{"compound": "Cs3Ir2Br9", "space_group": "P63/mmc", "method": "hybrid DFT (HSE06)", "theoretical band gap [eV]": 2.8}
{"compound": "BiSeI", "space_group": "No. 62", "method": "r²SCAN+rVV10 with independent particles and r²SCAN+rVV10's gap, where absorption reaches 1 per μm", "remark": "by direct transitions alone, 0.07 eV above the indirect gap", "E(α = 1 μm⁻¹) [eV]": 1.88}
{"compound": "Li2BeGeO4", "space_group": "Pc", "method": "r²SCAN, static, by perturbation theory", "powder average of the second-order non-linear coefficient d at zero frequency [pm/V]": 0.59, "maximum static SHG coefficient for parallel polarizations [pm/V]": 0.89}
{"compound": "CaYbSn2", "space_group": "P4/mmm", "method": "DFT (r2SCAN)", "density [g cm⁻³]": 6.91, "decomposition energy (negative if stable) [meV/atom]": 45, "cohesion energy [eV per atom]": 3.35, "electronic DOS g(EF) [per eV per atom]": 0.42}